## borosilicate glass (Si$_{30}$B$_{8}$O$_{72}$ model, Si:B = 15:4), reaction Si-O + HF → Si-F + H-O of one molecule with one Si-O bond, for one 1.63 Å Si–O bond chosen for its low-energy transition state, attacked Si coordinated by 4 O, leaving O by 2 Si, Si–O–Si angle 133°
PBE0-D3(BJ) on r2SCAN+rVV10 geometries results
remark: the glass is a bond-switching model
calculated gap of the cell at Γ (before the molecule comes): 8.28 eV
calculated gap of the cell at Γ (with the molecule beside it, before it reacts): 8.30 eV
calculated gap of the cell at Γ (at the transition state): 8.25 eV
calculated gap of the cell at Γ (in the product): 8.17 eV